{"compound": "α-cristobalite SiO2(101) with a single-silanol density of 4.9 nm⁻²", "system": "band of the O-H stretch of weakly hydrogen-bonded OH bonded to Si (one mode per cell) at the reacting site before the step Hf-O-H* + ZnEt2 → Hf-O-ZnEt* + C2H6 (earlier: HfCl4 binds at O-H and loses Cl as HCl, then H2O replaces the grafted group's Cl with OH, releasing HCl (three times)), in-plane cell area of 1.6 nm²", "method": "PBEsol", "average length of the stretching bonds [angstrom]": 0.978}